Computed values

Within r²SCAN, a neutral Si vacancy (V(Si)) (4-fold site) in Ca₂Pt₄SnSi₃ [P4̄m2] (30-atom cell, from the pure elements) is found to have a defect formation energy of 0.4 eV.

The (1 0 0) face of BaIrPtGa₂ [P4/nmm] (6.6 Å film) was studied in r²SCAN (remark: doubtful), where its density of states within about 0.2 eV of the Fermi energy equals 0.432 states/eV per atom.

Within r²SCAN+SOC, the (1 0 1) face of Sc₅RuAu₄ [P4/mmm] (12.9 Å film) (remark: doubtful) is found to have a density of states within about 0.2 eV of the Fermi energy of 0.703 states/eV per atom.

A Cd dopant on an Ag site (Cd(Ag)) (2-fold site) in AgSbS₂ [P1̄] (1 in 8) was studied in PBEsol, where its substitution energy E_sub equals 0.1 eV.

Mo3IrPtAl3 [R3] was studied in r²SCAN, where its a equals 6.935 Å and its unit-cell edge length c equals 8.634 Å.

A Ga dopant on an Al site (Ga(Al)) (next to 3 Sb and 1 Se) in Al₅Sb₃Se₃ [Pmm2] (1 in 20) was studied in HSE06, where its theoretical largest Eg near the Fermi energy equals 1.449 eV and its theoretical gap between the highest occupied and lowest unoccupied levels equals 1.449 eV.

Ta₆W [C2/m] was studied in r²SCAN, where its average nearest-neighbor distance around Ta (CN = 8) equals 2.857 Å.

Within PBEsol, Ca₈Zn₃CdSi₄ [Pm3̄m] is found to have a mixing energy relative to Ca₂ZnSi and Ca₂CdSi in the Fm3̄m structure of 0.828 meV per atom.

Within HSE06, Ti2WAl [Fm-3m] is found to have a density of states within about 0.2 eV of the Fermi energy of 0.540 states/eV per atom and an average Fermi velocity of 3.819 10⁵ m/s.

ScSiGeTaO₈ [I4̄m2] was studied in SevenNet-0+D3(BJ) (machine-learned potential), where its elastic constant C44 equals 76.57 GPa, its largest normal-mode wavenumber at the simulation cell's Brillouin-zone center equals 977.4 1/cm, its mixing energy relative to ScSi₂TaO₈ and ScGe₂TaO₈ in the I4̄m2 structure equals 4.046 meV per atom, its Poisson's ratio from the Hill-averaged bulk and shear moduli equals 0.322, its polycrystalline longitudinal sound velocity equals 7.592 km/s and its transverse acoustic velocity vT in polycrystalline form equals 3.894 km/s.

Within r²SCAN, YScN₂ [Pmmm] (remark: doubtful) is found to have an electron effective mass m* of 0.22 m0.

A Re dopant on a W site (Re(W)) (next to 8 V and 6 W) in TaV₂W₃ [P4/mmm] (1 in 12) was studied in HISS, where its density of states within about 0.4 eV of the Fermi energy equals 0.639 states/eV per atom.

Within TM, Hg substituting for Al (site 2 of 6) in AgCu3Al6 [P3m1] (1 in 18) is found to have a density of states within about 0.4 eV of the Fermi energy of 0.293 states/eV per atom.

Within rVV10, ordered ZrS₁.₅Se₀.₅ [Pmn2₁] is found to have a lowest zone-centre optic mode frequency (negative when imaginary) of 21.29 1/cm.

Within PBEsol, the (1 0 0) face of Pb₃S₂Se [P2₁/m] (14.6 Å film) is found to have a surface formation energy of 0.5 J/m^2.

Within PBEsol+DMFT, Na₂LaRuO₆ [I4/mmm] is found to have a largest screened d-shell local moment in the paramagnetic phase of 0.454 Bohr magnetons, a maximum instantaneous local moment of a d shell of 1.753 Bohr magnetons and a quasiparticle mass enhancement factor m*/mb of 1.243.

Within r²SCAN, the (1 0 1) face of Hf₅Fe₄Cu [P4/mmm] (6.1 Å film) is found to have a mean nearest-neighbour (NN) spacing of 2.532 Å, a vertical distance between the film's topmost and bottommost nuclei of 5.189 Å and a shortest interatomic contact of 2.428 Å.

A neutral Rh vacancy (V(Rh)) in RhSi₂ [Cmce] (48-atom cell) was studied in HSE06, where its density of states within about 0.4 eV of the Fermi energy equals 0.247 states/eV per atom.

An As dopant on an O site (As(O)) in scheelite-type CaMoO₄ (1 in 16) was studied in MS0, where its total magnetic moment per cell equals 1 Bohr magnetons and its largest local magnetic moment (spin contribution) equals 0.305 Bohr magnetons.

A neutral Sn vacancy (V(Sn)) (next to 3 In, 4 Ni and 2 Rh) in RhNi₅In₃Sn₃ [Pmm2] (24-atom cell) was studied in SOGGA, where its density of states within about 0.4 eV of the Fermi energy equals 0.539 states/eV per atom.

Within HSEsol, ErMn₂Ge₂ [I4/mmm] is found to have a net magnetic moment μ of 2.0 μ_B/atom.

Neutral antisite Se on the Te sublattice (Se(Te)) in HfPtSe₂Te₂ [P3̄m1] (24-atom cell, from the pure elements) was studied in HSE06 (remark: doubtful: it includes the strain energy of another functional's geometry), where its defect formation energy equals -0.9 eV.

Within TM, Ca₂Cu₄ZnGe₃ [P4̄m2] is found to have a density of states within about 0.4 eV of the Fermi energy of 0.408 states/eV per atom.

Within GAM, Pd₂AuAgSn₄ [P3̄m1] (remark: doubtful: it includes the strain energy of another functional's geometry) is found to have an enthalpy of formation of -0.1 eV/atom.

Within PBEsol, the (0 1 0) face of Ni₃AgSn₂Sb [Cm] (6.2 Å film) is found to have a surface formation energy of 1.1 J/m^2.

The (101̄0) face of CdSnS₂ [P6₃mc] (14.1 Å film) was studied in r²SCAN+SOC (remark: doubtful: it includes the strain energy of another functional's geometry), where its surface formation energy equals 0.1 J/m^2.

Within r²SCAN, the (100) surface of NpOS [P4/nmm] (7.5 Å film) is found to have an IP of 4.7 eV.

The (112̄0) face of Ca₄PdAu₂Ag [R3̄m] (7.6 Å film) was studied in PET-OMat-S (machine-learned potential), where its surface formation energy equals 0.5 J/m^2.

The (101̄0) face of BaRuV₂O₈ [P3̄m1] (4.8 Å film) was studied in MACE-MPA-0 (machine-learned potential), where its surface formation energy equals 1.0 J/m^2.

A (100) surface slab of YbCuSb₂ (about 13 Å thick, with Lu for the outermost Yb) was studied in r²SCAN, where its density of states within about 0.2 eV of the Fermi energy equals 0.703 states/eV per atom.

Within mBEEF, a neutral Pd vacancy (V(Pd)) (12-fold site) in YPd₅Sn [P4/mmm] (28-atom cell) is found to have a density of states within about 0.4 eV of the Fermi energy of 0.220 states/eV per atom.

Within r²SCAN+SOC, an As dopant on a Sn site (As(Sn)) (site 1 of 4) in Si₃GeSn₂ [P3m1] (1 in 12) is found to have a density of states within about 0.4 eV of the Fermi energy of 0.178 states/eV per atom.